Simulation summary

Within r2SCAN+rVV10, antipolar orthorhombic (Pbca) Hf0.75Zr0.25O2 with Ge on 6.25% of the cation sites (stress-free, one quasi-random Hf23Zr7Ge2O64 cell) is found to have a mean Bader charge of Ge of 2.49 e, a mean Bader charge of Hf of 2.73 e, a mean Bader charge of Zr of 2.69 e and a mean Bader charge of O of -1.35 e.